Calculated properties

* Cu$_{2}$Ni$_{2}$InSb (P$\bar{4}$m2), (2,2) superlattice: PBEsol volume 14 Å³/atom
* TiNbNi$_{2}$Cu$_{2}$ (P$\bar{3}$m1): RPA@r2SCAN energy of formation -0.1 eV/atom
* YZnAsO (P4/nmm): SevenNet-l3i5 (machine-learned potential) volume 18 Å³/atom
* Ni$_{2}$CuAl$_{3}$ (Cmmm): EAM (force field) volume 14 Å³/atom
* Cr3Si-type Ti$_{3}$Pt: r2SCAN+rVV10 (remark: doubtful: it includes the strain energy of another functional's geometry) energy of formation -0.7 eV/atom
* Ge$_{2}$BiAsSe$_{2}$ (Cm), (1,1) superlattice: rev-vdW-DF2 energy of formation -0.1 eV/atom
* BaCa$_{2}$Zn$_{2}$Cd$_{2}$ (R$\bar{3}$m): HSE06 (remark: doubtful: it includes the strain energy of another functional's geometry) energy of formation -0.2 eV/atom
* Hf$_{2}$CuPd (P2$_{1}$/m), (4,4) superlattice: PET-OMAD-S (machine-learned potential) energy of formation -0.4 eV/atom
* Al$_{2}$SbAs (Cmmm), (1,1) superlattice: PBEsol onset of strong absorption (10 per μm) 2.327 eV, reflectance at 589 nm 37.24 %, refractive index at 589 nm 4.120, extinction coefficient at 589 nm 0.210, refractive index at 193 nm 0.893, extinction coefficient at 193 nm 2.384
* NiPtAu$_{2}$Ag$_{4}$ (Pc), (2,2) superlattice: v2-sregTM net moment 0.1 μB/atom
* AuAlZn (P4/nmm), (1,1) superlattice: HSEsol density of states within about 0.4 eV of the Fermi level 0.296 states/eV per atom
* Al$_{2}$SeSBrCl (Pm), (1,1) superlattice: PBEsol+D3 (remark: doubtful: it includes the strain energy of another functional's geometry) energy of formation -1.2 eV/atom